First-principles data

Mg2 Mn1 N4 Ru1 (I-4)
functional: r2SCAN
V/N: 12.4 Å³ per atom

B6 Ce1 Re1 Ru1 (Imm2)
functional: r2SCAN
V/N: 10.1 Å³ per atom

Fe2 Ga2 Mn6 Si1 Ti6 V1 (C2/m)
functional: r2SCAN
V/N: 13.9 Å³ per atom

ZnSc2CrO6 (P-1)
functional: r²SCAN+U
V/N: 11.9 Å³ per atom